Calculated properties

crystal	space group	case	theory	remark	result
Sr6InAl	I4/mmm	(100) surface, 14.3 Å film	r2SCAN	-	average nearest-neighbour interatomic distance 3.603 Å; height difference between the highest and lowest nuclei in the film 11.79 Å; minimum atomic pair distance r_min 3.382 Å
Sc₇Rh₂Se₂	Imm2	(010) facet, 7.0 Å film	r2SCAN	-	average nearest-neighbour interatomic distance 2.603 Å; height difference between the highest and lowest nuclei in the film 5.445 Å; minimum atomic pair distance r_min 2.495 Å
NiTa2O6	P42/mnm	Te substituting for Ta, 1 in 8	r2SCAN+rVV10	doubtful: it includes the strain energy of another functional's geometry	substitutional energy 8.00 eV
SrCa₂Au₃	P4/mmm	(101) facet, 10.3 Å film	PBEsol	-	WF 3.04 eV
Ru₂NiAgAl₆	C2	substitutional silicon on the aluminum site (site 4 of 6), 1 in 18	r2SCAN	-	cell length a 4.422 Å; cell length b 14.10 Å; lattice parameter c 4.417 Å; average of the 14 shortest interatomic distances from the doping site 2.785 Å; change in average atomic volume -0.456 %
V₄N₃	-	(100)-cut slab, about 8 Å thick, with Nb for the outermost V	PBEsol+DMFT	-	long-time d-shell moment in the paramagnet (maximum over sites) 0.296 Bohr magnetons; instantaneous d-shell moment (maximum over sites) 1.817 Bohr magnetons; quasiparticle mass enhancement 1.250
Cs2PbPdCl6	Fm-3m	neutral Pb-on-Pd antisite, 40-atom cell	r2SCAN	-	density of electronic states g(E) within roughly 0.4 eV on either side of the Fermi level 0.280 states/eV per atom
Sc3Co2Zn	P4/mmm	(101) surface, 11.8 Å film	vdW-DF	-	density of electronic states g(E) within roughly 0.2 eV on either side of the Fermi level 0.879 states/eV per atom
MgAl₂Te₄	Ama2	-	PET-OMAD-S (machine-learned potential)	-	ΔEf -0.49 eV/atom
Ba₂HfO₄	I4/mmm	-	MACE-MPA-0 (machine-learned potential)	-	cell volume per atom 17.2 A^3/atom
La₄FeCo₃Sn₄N₄	I4̄2m	-	SOGGA	doubtful: it includes the strain energy of another functional's geometry	ΔEf -0.62 eV/atom
TiTa2NbC4	P4/mmm	-	optB88-vdW	-	density of electronic states g(E) within roughly 0.4 eV on either side of the Fermi level 0.327 states/eV per atom